Calculated properties

compound & case & functional & remark & ΔE_ads (negative means binding) [eV] \\
\hline
Zr(NEtMe)4 adsorbed on α-cristobalite SiO2(101) with 4.9 Si-CH3 per nm² & intact molecule, surface coverage 0.61 nm^-2 & RPBE-D3//r²SCAN+rVV10 & not checked against measurements & -0.67 \\
amorphous Al2O3 bearing 7.2 OH per nm², with adsorbed InCl3 & intact molecule, surface coverage 0.90 nm^-2 & RPBE-D3//r²SCAN+rVV10 & not checked against measurements; one small patch, and a learned potential made the glass; counts from the monomer, though the vapour can be largely dimers; the surface is metastable, as it has a lower form; a bond of the surface opens & -1.68 \\
SiMe2(NMe2)2 adsorbed on hydroxylated monoclinic HfO2(-111), with 2.3 terminal OH, 2.3 bridging OH and 2.3 H2O per nm² & intact molecule, surface coverage 0.76 nm^-2 & RPBE-D3//r²SCAN+rVV10 & not checked against measurements & -0.81 \\
CH3F adsorbed on silicon (100)-(2×1) terminated with one H per dimer atom & intact molecule, surface coverage 0.85 nm^-2 & HSE06-D3//r²SCAN+rVV10 & not checked against measurements & -0.21 \\